Simulation summary

PBEsol run on spinel CdAl2O4, gallium-for-cadmium substitution, 1 in 8 (remark: doubtful: it includes the strain energy of another functional's geometry) finished: substitution energy = -0.43 eV